Computed values

Sr2BeAs2 (Cmc21) was studied in PBEsol (remark: without LO-TO splitting), where its highest-frequency Γ mode without LO–TO splitting equals 520 cm-1.

In<sub>2</sub>BP<sub>2</sub>Sb (#156) was studied in HSE06 (remark: without LO-TO splitting), where its highest-frequency Γ mode without LO–TO splitting equals 575 cm-1.

Within PBEsol, LaInAl (#194) (remark: doubtful) is found to have an average DOS within approximately ±0.2 eV of the Fermi level of 0.579 states/eV per atom and an ω<sub>p</sub> ∥ c of 4.758 eV.

WMoPt<sub>2</sub> (#47) was studied in PBEsol, where its ν<sub>VRH</sub> equals 0.280, its longitudinal wave velocity of the polycrystalline aggregate equals 5.345 km s⁻¹, its shear sound speed (polycrystalline) equals 2.953 km s⁻¹ and its θ<sub>D</sub> from elastic constants equals 397.2 K.

KLiSeO<sub>4</sub> (#216) was studied in MACE-MPA-0+D3(BJ) (machine-learned potential) (remark: without LO-TO splitting), where its highest-frequency Γ mode without LO–TO splitting equals 882 cm-1.

WSSe (#12) was studied in rVV10, where its average DOS within approximately ±0.2 eV of the Fermi level equals 0.377 states/eV per atom.

Within PBEsol+D3(BJ)-ATM+SOC, Fr<sub>2</sub>TlInI<sub>6</sub> (#225) is found to have a mean atomic volume of 43.5 Å^3/atom.

NaLi<sub>2</sub>N<sub>9</sub> (#12) was studied in PBEsol, where its mean atomic volume equals 11.9 Å^3/atom.

Within PBEsol, Ti<sub>2</sub>MoSn (#123) is found to have an average DOS within approximately ±0.2 eV of the Fermi level of 0.603 states/eV per atom, a Fermi-surface average of v<sub>F</sub> of 3.157 10⁵ m/s, a G<sub>H</sub> of 64.40 GPa, an aggregate Young's modulus Y (VRH) of 169.2 GPa, an elastic stiffness c11 of 226.0 GPa and an elastic stiffness c12 of 123.5 GPa.

Ga<sub>2</sub>Al<sub>2</sub>N<sub>3</sub>As (#156) (under biaxial strain of +2% in the (0001) plane) was studied in PBEsol, where its calculated VBM–CBM gap equals 0.00 eV.

Ag<sub>2</sub>CdSiTe<sub>4</sub> (#121) was studied in HSE06, where its calculated VBM–CBM gap equals 1.07 eV.

HfAuZn (P-6m2) was studied in HSE03, where its average DOS within approximately ±0.2 eV of the Fermi level equals 0.508 states/eV per atom and its Fermi-surface average of v<sub>F</sub> equals 6.067 10⁵ m/s.

tetragonal Al$_2$GaInSb$_4$ (P$\bar{4}$2m) was studied in PBEsol, where its shear sound speed (polycrystalline) equals 2.331 km s⁻¹ and its θ<sub>D</sub> from elastic constants equals 248.1 K.

Ag2AsPN4 (I-4) was studied in r2SCAN+D3(BJ)-ATM, where its formation energy per atom equals 0.14 eV per atom.

Within HSE06, Na<sub>3</sub>CrH<sub>6</sub> (#148) is found to have a net magnetization of 0.30 Bohr magnetons per atom.

Within LAK, BaAuInGe<sub>2</sub> (#119) (using the BaAuAgGe<sub>2</sub> cell parameters) is found to have an average DOS within approximately ±0.2 eV of the Fermi level of 0.235 states/eV per atom.

Within PBEsol, TaIr (#65) (using the VIr cell parameters) (remark: without LO-TO splitting) is found to have a highest-frequency Γ mode without LO–TO splitting of 279 cm-1.

Within TM, KLiCdTe<sub>2</sub> (#156) is found to have an electron band mass of 0.15 m0.

Within HSE06, KNa<sub>2</sub>PO<sub>4</sub> (#121) is found to have a mean atomic volume of 14.1 Å^3/atom.

LiKAl<sub>2</sub>S<sub>4</sub> (#82) was studied in PBEsol (remark: without LO-TO splitting), where its highest-frequency Γ mode without LO–TO splitting equals 445 cm-1.

AlNbO<sub>4</sub> (#216) was studied in PBEsol (remark: doubtful), where its hole eff. mass (directional harmonic avg.) equals 2.311 m0.

Within rVV10, Te4Sb3AsBr4 (Cm) is found to have a formation energy per atom of -0.45 eV per atom.

Within HSE06, HfZrAg<sub>2</sub>Cu<sub>2</sub>Al<sub>2</sub> (#115) (remark: doubtful: it includes the strain energy of another functional's geometry) is found to have a formation energy per atom of -0.21 eV per atom.

Within MS0, Ga<sub>4</sub>NP<sub>2</sub>As (#121) (+5.4% [110]/[001] shear strain) is found to have a strain energy per atom of 12.90 meV atom⁻¹ and a tangential stress of 4.253 GPa.